DFT results

MACE-MPA-0 (machine-learned potential) gives VFe2Pd6 (Fmmm) a min. optical phonon freq. at Γ (imag. as negative) of 102.3 1/cm. PBEsol predicts that TaCo4Al5 (P4/mmm) has a min. optical phonon freq. at Γ (imag. as negative) of 83.62 1/cm. PBEsol gives HfNb2C3 (P-3m1) a min. optical phonon freq. at Γ (imag. as negative) of 129.9 1/cm. PET-OMat-S (machine-learned potential) predicts that CsCuBr3 (I4/mmm) has a min. optical phonon freq. at Γ (imag. as negative) of 19.36 1/cm.